First-principles data

## amorphous Al2O3 with 7.2 OH per 100 Å² of surface, full inhibitor layer of pinacolborane (bound by HBpin + H* → BC6H12O2* + H2), 1.11 nm² cell, 2.7 molecules per nm²
r2SCAN+rVV10 results
remark: one patch of a glass that a learned potential made; the slab has a lower form
average B-O bond length to the surface: 1.34 Å
mean q_B of the largest adsorbed fragment of each molecule: 0.80 e
change in the cell's dipole moment from the uninhibited surface (positive if its positive end points outward): 0.41 e Å